The (100) surface plane of Cs2S3 (space group Cmc21, no. 36) (11.4-Å-thick slab) was studied in DFT (PBEsol), where its average nearest-neighbor distance equals 2.594 Å, its slab thickness between the outermost nuclei equals 10.64 Å and its shortest interatomic distance equals 2.062 Å.
The (010) surface plane of monoclinic Cu2SnS3 (11.3-Å-thick slab) was studied in DFT-LDA, where its electron affinity equals 4.98 eV.
The (11-20) surface plane of GaAlSb2 (space group R3m, no. 160) (8.7-Å-thick slab) was studied in SevenNet-0 (machine-learned potential), where its γ_surf equals 0.40 J/m^2.
The (001) surface plane of cubic ScB12 (3.7-Å-thick slab) was studied in PET-MAD-S 1.6 (machine-learned potential), where its γ_surf equals 3.62 J/m^2.